First-principles data

tetragonal CuSrTeF (P4/nmm, no. 129) | revTPSS | theoretical bandgap 1.6 eV
monoclinic Sn₃Se₂I₂ (C2/m, no. 12) | SCAN+rVV10 | CBM effective mass 0.30 mₑ